Computed values

When In3GaN4 in Pm is calculated with PET-OMAD-S (machine-learned potential), the atomic volume is 14.4 Å³/atom.
When GaAl2PAs2 in P3m1, #156 ((0001) biaxial strain, ε = +1.5%) is calculated with PBE, the unit-cell edge length a is 4.063 Å, the unit cell dimension c is 9.734 Å, the theoretical density is 3.634 g/cm3, the average distance from each atom to its closest neighbor is 2.445 Å, the shortest As–neighbor distance in the first coordination shell is 2.482 Å and the maximum first-shell As–neighbour separation r_max is 2.491 Å.